DFT results

formula & theory & result \\
\hline
I4/mmm Sr4As2O(110) on C2/c LaNbO4(22-1) & r²SCAN+rVV10 with HSE06 band edges & hole barrier from Sr$_4$As$_2$O into LaNbO$_4$ 4.25 eV; electron barrier from LaNbO$_4$ into Sr$_4$As$_2$O 0.74 eV \\
VS$_4$(010)/hexagonal BN(0001) interface & r²SCAN+rVV10 with HSE06 band edges & hole barrier from VS$_4$ into BN 1.55 eV; electron barrier from BN into VS$_4$ -2.41 eV \\